reaction Ni(CH2CHCH2)(Cp)* + H* → Ni(Cp)* + CH3CHCH2* on Ni(111); r²SCAN+rVV10//rev-vdW-DF2 (remark: this method puts whole depositions too far uphill); ΔE_rxn (species adsorbed separately) -1.40 eV
TbScO3 in the ilmenite (FeTiO3-type) structure, no external stress; r²SCAN+rVV10 (remark: not checked against measurements; the ilmenite-type cell's phonons weren't tested); ΔE vs. perovskite 346.2 meV per formula unit
lattice diffusion of Ru in Ru; r²SCAN+rVV10 (remark: the same calculation in r2SCAN missed its lab check); activation energy of diffusion, Ea, with any defect formation energy included 5.51 eV
HfO2(-111) (monoclinic, hydroxylated, 2.3 terminal OH nm⁻² + 2.3 bridging OH nm⁻²), surface O atom (bonded to Hf, and to Ti of the adsorbate; accepting an H bond from O; 0.1 Å above the adsorbate-free surface's top heavy atom) beside the adsorbed product of the step O-H* + TiCl4 → O-TiCl3* + HCl, adsorbed at an areal density of 0.76/nm²; PBEsol ΔSCF on r²SCAN+rVV10 geometries (remark: its lab check passed, but had no case like this; the product may have lower forms); O 1s binding energy (referenced to the vacuum level of the adsorbate-free surface, calibrated to one measured line) 535.54 eV; ΔEB(O 1s) relative to the substrate line 0.19 eV
amorphous In-Ga-Zn oxide (In:Ga:Zn = 2:1:1), O atom (bonded to 1 In, 1 Ga and 2 Zn; 3.13 Å from the defect) at an O vacancy holding one H (charge -1; as H on metal; the missing O was bonded to 2 In and 2 Zn; nearest metals Zn at 1.5 Å, In at 2.1 Å, In at 2.2 Å, Zn at 2.4 Å and In at 3.4 Å); HSE06 on r²SCAN geometries (remark: such values missed their lab check; a learned potential made the glass; it may ionize in a larger cell; metals trap two of the electrons, and in HSE06 such forms are almost never as stable as charge +1); ¹⁷O quadrupole coupling constant (C_Q) -2.03 MHz
SiO2 on Si0.75Ge0.25(001) biaxially strained to the Si lattice constant, Si atom (bonded to 2 Si at 2.34 to 2.35 Å and 1 Ge at 2.39 Å; 0.0 Å from the defect's centre; 0.7 Å into the Si0.75Ge0.25 from the interface) at a Si dangling bond (backed by two Si and one Ge, a model of the Pb1 centre) (charge -1; 0.7 Å into the Si0.75Ge0.25 from the interface) in a stack; HSE06 ΔSCF (remark: atoms' shifts narrowly missed their lab check; one small model of the interface; the alloy is an ordered stand-in; the frozen core made Si's shifts 12% too large in test molecules); shift in the silicon 2p core-electron binding energy from its mean inside the pristine Si0.75Ge0.25 -1.63 eV
polar Pca2₁ Hf0.5Zr0.5O2 containing In on 12.5% of cation sites together with compensating O-site vacancies on 3.12% of O sites, σ = 0, one Hf14Zr14In4O62 SQS supercell, coherent polarization reversal with polar/spacer layer exchange; r²SCAN+rVV10 (remark: this method missed its lab check; real films switch at far lower fields); Ec,int from the path's maximum slope, forward direction 6.6 MV/cm; Ec,int from the path's maximum slope, backward direction 4.9 MV/cm
reaction SiH3CH3* → SiH2CH3* + H* on Ru/Si-terminated CsCl-type RuSi(110); rev-vdW-DF2 (remark: this method missed its lab check; it probably has a faster way to split); Ea from the adsorbed reactant 0.36 eV; transition-state energy referenced to the vapor-phase reactant -1.29 eV
Se–Pb pair (neutral atoms, isolated), lowest electronic state found, head-on collision, vs. center-of-mass energy; scalar-relativistic PBE0 (remark: not checked against measurements; lacks spin-orbit coupling, which matters here); minimum interatomic separation R_min in a collision at 1 eV 1.872 Å; minimum interatomic separation R_min in a collision at 3 eV 1.811 Å; minimum interatomic separation R_min in a collision at 10 eV 1.668 Å; minimum interatomic separation R_min in a collision at 30 eV 1.464 Å; minimum interatomic separation R_min in a collision at 100 eV 1.194 Å
third transition state in the aqueous cleavage of the Si-O bond of SiH2(OSiH3)-OSiH3 (a cluster model of hydrogen silsesquioxane) by water, 3 further explicit waters, in pure water, associative path; at this point: Si-O breaks and H transfer; B3LYP-D4/C-PCM; Si–O distance to the leaving group 1.933 Å; imaginary-mode frequency νi (magnitude) 361 cm^-1
a-InGaZnO (In:Ga:Zn = 1:3:6), O atom (bonded to 1 Ga and 3 Zn; 3.27 Å from the defect) at an O vacancy (charge +2; the missing O was bonded to 4 Zn; nearest metals Zn at 2.2 Å, Zn at 2.3 Å, Zn at 2.5 Å, Zn at 2.6 Å and Zn at 2.7 Å); LAK on r²SCAN geometries (remark: such values missed their lab check; a learned potential made the glass); ¹⁷O quadrupole coupling constant (C_Q) 2.22 MHz
gas-phase bond fission of AuCl2 yielding AuCl + Cl; PBE0-D3(BJ)//ωB97X-D3(BJ) (remark: not checked against measurements); bond cleavage energy at 0 K 2.65 eV
bare β-Si3N4 (0001) surface, W atom (in F4W; bonded to 4 F, and to N of the surface) of reacted WF6 (split into F4W (on N and Si) and 2 × F (on Si)), adsorbed at an areal density of 0.67/nm²; r²SCAN on r²SCAN+rVV10 geometries (remark: the surface is metastable, as it has a lower form; other products may be lower); ground-state q_Bader(W) 2.96 e
tetragonal (P42/nmc) phase of Hf0.5Zr0.5O2 doped with Y on 12.5% of cation sites, with 3.12% of the O sites vacant for charge compensation, fully relaxed Hf14Zr14Y4O62 supercell, one special quasi-random structure; r²SCAN; pseudocubic short-axis length 5.121 Å; middle pseudocubic lattice parameter 5.124 Å; longest pseudocubic lattice constant 5.173 Å
gaseous Mo(C2H4)(CO)3⁻, doublet, anion of: tricarbonyl(ethylene)molybdenum; ωB97X-D3(BJ); Hirshfeld charge on Mo 0.26 e; Hirshfeld partial charge on the coordinated ethylene -0.36 e; lowest net charge of one carbonyl ligand from Hirshfeld population analysis -0.32 e; most positive carbonyl ligand charge (Hirshfeld) -0.26 e; Hirshfeld atomic spin population of molybdenum 0.35; Hirshfeld spin population on the ethylene ligand 0.29
low-density a-InGaZnO4 (5.53 g/cm³) with interstitial F, fluoride site in the -1 state, F–cation distances 2.13 Å (Zn), 2.16 Å (In), 2.38 Å (In), EF at the CB edge, vs. ½F2; HSE (remark: a learned potential made the glass; not checked against measurements; one site in one model); formation energy in charge state -1 -3.20 eV
Li2AuBi [F-43m], r2SCAN-relaxed structure; GGA-PBEsol (remark: the lattice has imaginary phonons at 295 K in one or more functionals); ballistic-limit conductance per cross-sectional area, current crossing the (001) plane 0.231 ×10¹⁵ S/m²; ballistic-limit conductance per cross-sectional area, current crossing the (110) plane 0.214 ×10¹⁵ S/m²; ballistic-limit conductance per cross-sectional area, current crossing the (111) plane 0.214 ×10¹⁵ S/m²
otherwise H-capped (2×2) GaN(0001) bearing adatoms of nitrogen, reaction NH2* + H* → NH3(g) (recombinative desorption) at an adatom and the nearest rest atom (N-H and Ga-NH2), 1.05 nm² supercell; RPBE//r²SCAN+rVV10 (remark: r2SCAN+rVV10 missed its lab check on barriers); activation energy 1.71 eV; Ea,rev (from adsorbed products) 0.22 eV; overall activation energy, largest rise from any state to a later one, with desorption included 2.40 eV
isolated W adatom on a monolayer of Ag grown pseudomorphically on W(110); transition-state theory on PBEsol with r²SCAN+rVV10's prefactor (remark: not checked against measurements; the clean slab's structure differs between functionals; the added element's arrangement is assumed; the prefactor is assumed, and may be tenfold off); atomic exchange rate per path, adatom with surface atom, at 25 °C 0.83 s⁻¹; atomic exchange rate per path, adatom with surface atom, at 100 °C 250 s⁻¹; atomic exchange rate per path, adatom with surface atom, at 250 °C 160000 s⁻¹; atomic exchange rate per path, adatom with surface atom, at 400 °C 5.9e+06 s⁻¹
Al(C2H5)I2 on Al-terminated γ-TiAl(110); RPBE//rev-vdW-DF2 (remark: the same calculation in rev-vdW-DF2 missed its lab check; some starts fell apart, so it may be short-lived); adsorption energy (negative values indicate binding) -0.98 eV; formation energy referenced to solid Al and gas-phase CH4, HI and H2 -1.30 eV
first transition state in the aqueous oxidation of the Si-Si bond of SiF-Si under the dimer of a nine-atom cage cut from Si(100) and capped with H (a cluster model of silicon) by HO2⁻, 3 further explicit waters, etchant at 1 mol/L, multistep oxidation; at this point: Si-O forms; ωB97M-V/SMD//B3LYP-D4; Wiberg bond index (WBI) for the Si-Si bond to the departing group 0.95; partial charge on the central Si from IAO population analysis 0.65 e; net atomic charge of the leaving Si from IAO population analysis 0.21 e; Wiberg index for the partially formed Si-O bond 0.13
dissociation of SiCl3OC(CH3)(CHC(CH3)(O))* into acac* and SiCl3* on Si-terminated NiSi2(111), acac: acetylacetonate; optB88-vdW//rev-vdW-DF2 (remark: the same calculation in rev-vdW-DF2 missed its lab check; a lower, chelated state may have been missed; only an estimate, as no saddle converged); Ea from the adsorbed reactant 1.21 eV
HfO2/SiO2:N/Si(001), Si atom (bonded to 4 O at 1.62 to 1.66 Å; 2.7 Å into the amorphous SiO2 from the Si/SiO2 interface at the channel's upper face) in a stack; HSE06 ΔSCF (remark: atoms' shifts narrowly missed their lab check; one small model of the interface; the frozen core made Si's shifts 12% too large in test molecules; includes this model's interface dipole); Si 2p XPS peak shift towards higher binding energy from the average position inside the elemental silicon 3.41 eV
cyclic C(O)CCHCHCH adsorbed on the Cu(111) surface; rev-vdW-DF2 (remark: this method missed its lab check); formation energy relative to H2O(g), CH4(g) and H2(g) 7.41 eV
rupture of the Si–O linkage of Si(OH)F2-OSiH3 (a molecular model of SiO2) on attack by HF together with H3PO4 in water, associative reaction path, 1 M etchant as a preformed complex, 3 added explicit waters; LC-ωPBE-D3(BJ)/SMD//B3LYP-D4 (remark: this method missed its lab check); ΔG‡ at 25 °C (maximum rise in G from the reactants or any prior minimum) 45.8 kJ/mol; log10 k (Eyring, per bond, k in s⁻¹, 25 °C, 1 M preassociated etchant) 4.8
gas-phase silylation MoCp(CO)2(NO) + SiH4 → Mo(SiH3)(CO)2(NO) + CpH; PW6B95-D3(BJ)//ωB97X-D3(BJ) (remark: not checked against measurements); ΔH of reaction at 298 K 265.4 kJ/mol
Pd5AgP [P4/mmm], (001)-oriented single crystal, current direction [100], completely diffuse boundary scattering at the surfaces; r²SCAN + a Boltzmann size-effect model (remark: not checked against measurements; its bulk resistivity comes from a calculation that missed its lab check); ρ_film (5 nm, 295 K) 20.2 μΩ·cm; ρ_film (10 nm, 295 K) 15.0 μΩ·cm; ρ_film (20 nm, 295 K) 11.9 μΩ·cm
N–Ta pair (neutral atoms, isolated), zero of energy at infinitely separated atoms, lowest electronic state obtained; scalar-relativistic MP2 (remark: not checked against measurements); V(r = 0.2 Å) 8078.8 eV; V(r = 0.25 Å) 4922.2 eV; V(r = 0.3 Å) 3201.8 eV; V(r = 0.35 Å) 2148.4 eV; V(r = 0.4 Å) 1477.8 eV; V(r = 0.45 Å) 1045.3 eV
amorphous In-Ga-Zn oxide (In:Ga:Zn = 5:1:6), O atom (bonded to 4 Zn; 3.39 Å from the defect) at an O vacancy holding one H (charge +1; as H on metal; the missing O was bonded to 2 In and 2 Zn; nearest metals Zn at 2.0 Å, In at 2.3 Å, Zn at 2.4 Å, In at 2.5 Å and Zn at 2.9 Å); HSE06 on r²SCAN geometries (remark: such values missed their lab check; a learned potential made the glass); ¹⁷O quadrupole coupling constant (C_Q) 1.68 MHz
a free-standing (101) film of 5 cation layers cut from tetragonal (P42/nmc) Hf0.5Zr0.5O2, indexed on a 3.6 × 3.6 × 5.2 Å cell, Hf and Zr in alternate planes, with 1 NH3 taken up on each face per 45 Å² cell; one-shot HSE06 on r²SCAN+rVV10 orbitals and geometries (remark: this method missed its lab check; it may have no barrier to the lower form; sensitive to the arrangement of H; only metastable; the k-mesh can miss a band edge); ionization energy (IE) from the bulk VBM to the higher of the two faces' vacuum levels 7.00 eV; E_vac − E_VBM(bulk) on the side with the lower vacuum level 6.81 eV
β-gallium oxide, V(Ga) center, charge 0, spin 1/2, on the Ga site with 4 O at a mean 1.84 Å, about C1 symmetry, nucleus: Ga with 6 O at 1.92 to 2.20 Å, 2.2 Å from the atom with the most spin; PBEsol on HSE06 geometries (remark: this charge is never the stable one; the sign means little, as η is near 1); ⁶⁹Ga quadrupole coupling constant -18.0 MHz
zirconium carbide [Fm-3m], hydrogen trapped by the zirconium vacancy; r²SCAN (remark: not checked against measurements; the lone vacancy reconstructs, with host C displaced off the lattice sites); base-10 logarithm of the number of vacancies per host atom needed to bind half of the hydrogen atoms at 100 °C -25.4; base-10 logarithm of the number of vacancies per host atom needed to bind half of the hydrogen atoms at 400 °C -14.1; base-10 logarithm of the number of vacancies per host atom needed to bind half of the hydrogen atoms at 800 °C -9.0